DFT results

When the RbTmO2(0001)/BAs(111)B interface is calculated with r2SCAN+rVV10 with HSE06 band edges (remark: 4f levels left out), the valence offset (film less substrate) is -0.969 eV and the conduction offset (film less substrate) is 2.39 eV.